PBE+D3(BJ) predicts that ordered Cs0.5Rb0.5I (space group P4/mmm) has a CBM effective mass of 0.31 m_e.

PET-MAD-S 1.6 (machine-learned potential) predicts that ordered Hf0.25Zr0.5Ti0.25O2 (space group P-4m2) (under an applied pressure of 16 GPa) has an average volume per atom of 10 A^3/atom.